DFT results

CH3C adsorbate on Rh(111) by optB88-vdW//rev-vdW-DF2 (remark: the same calculation in rev-vdW-DF2 missed its lab check) => ΔE_form (ref. CH4(g) and H2(g)) 0.88 eV
O-site N dopant in amorphous InGaZnO (In/Ga/Zn = 5/1/6), O position with first-shell Zn at 1.90, 1.93 Å and In at 2.09 Å in the undefected host, EF at the CB minimum, (1/2)N2 and (1/2)O2 as energy references by HISS (remark: a learned potential made the glass; not checked against measurements, and a related check on crystals missed; one site in one model) => E_f (q = +1) 6.04 eV, E_f (q = -1) 3.90 eV
Mo(CH2CHCH2) adsorbate on Mo(110) by r2SCAN+rVV10//rev-vdW-DF2 (remark: the same calculation in rev-vdW-DF2 missed its lab check) => formation energy relative to Mo(s), CH4(g) and H2(g) 2.54 eV
CH3C(C)CH3 on Al-terminated gamma-TiAl(110) by RPBE//rev-vdW-DF2 (remark: the same calculation in rev-vdW-DF2 missed its lab check) => ΔE_form (ref. CH4(g) and H2(g)) 4.41 eV
CH3C(CH2)CH2 adsorbed on Al/Ni-terminated NiAl(110) by optB88-vdW//rev-vdW-DF2 (remark: the same calculation in rev-vdW-DF2 missed its lab check) => ΔE_form (ref. CH4(g) and H2(g)) 3.27 eV
CNC(CH3)NC on the mixed cobalt/silicon-terminated CoSi (100) surface by optB88-vdW//rev-vdW-DF2 (remark: the same calculation in rev-vdW-DF2 missed its lab check) => ΔE_form with CH4, NH3 and H2 gases as the energy reference 6.08 eV
W(OH)F4 adsorbed on Si-terminated tetragonal WSi2(112) by r2SCAN+rVV10//rev-vdW-DF2 (remark: the same calculation in rev-vdW-DF2 missed its lab check; some starts fell apart, so it may be short-lived) => reaction energy to form it from solid tungsten and gaseous HF, H2O and H2 -3.93 eV
interstitial Cl in amorphous In-Ga-Zn oxide (In:Ga:Zn = 4:1:1), at a site where it rests at charge -1 as a chloride ion, with Cl bonded to Zn at 2.43 Å, In at 2.49 Å, In at 2.70 Å, In at 2.97 Å, Fermi level at the conduction band minimum, against ½Cl2 by DD-PBE0 (remark: a learned potential made the glass; not checked against measurements; one site in one model) => E_f (q = -1) -0.31 eV
SiH2OC(CH3)(CHC(CH3)(O)) on Co(0001) by r2SCAN+rVV10//rev-vdW-DF2 (remark: the same calculation in rev-vdW-DF2 missed its lab check) => ΔE_form (ref. CH4(g), H2O(g), SiH4(g), H2(g)) 2.93 eV
O-site F dopant in amorphous InGaZnO (In/Ga/Zn = 1/3/6), EF = EC, relative to ½F2 and ½O2, O site with neighbors Zn (1.92 Å), Zn (1.97 Å), Ga (2.03 Å) and In (2.23 Å) in the pristine host by HSE06 (relaxed in HSE06) (remark: a learned potential made the glass; not checked against measurements; one site in one model; the ion has left its site, so it's more like an interstitial near a neutral vacancy) => E_f (q = -1) 0.26 eV
interstitial O2 molecule in InGaZnO4 (amorphous, 3 K/ps cooling), site-averaged next to voids, Fermi level at Ec, reference state: gaseous O2 by HSE06 hybrid DFT (remark: a learned potential made the glass; not checked against measurements, and a related check on crystals missed; without dispersion) => E_f (q = 0) 1.15 eV, E_f (q = -1) 0.49 eV, E_f (q = -2) 0.06 eV
self-trapped holes (peroxide, charge state +2) in amorphous In-Ga-O (In:Ga = 2:1), average over VBM sites, EF at the CBM, referenced to the pristine film by DD-PBE0 (remark: a learned potential made the glass; not checked against measurements, and a related check on crystals missed) => E_f (q = +2) 3.25 eV